DFT results

Crystal, Space group, Functional, Specific heat cv at 298 K [J g⁻¹ K⁻¹]
barium cadmium sulfide BaCdS2, Pnma, r²SCAN+rVV10, 0.301
CrK2OF5, Cmcm, r²SCAN+U, 0.778
Rb6H5Cl, C2/m, r²SCAN+rVV10, 0.440
magnesium manganese oxide Mg3Mn2O8, Cmce, r²SCAN+U, 0.756
gallium aluminum nitride Ga3AlN4, Cm, r²SCAN, 0.461
RbZn2BO3Cl2, R32, r²SCAN, 0.502
SrGeB2O6, R-3, r²SCAN, 0.556
calcium cerium zirconium nitride Ca3Ce2ZrN6, C2/m, r²SCAN, 0.438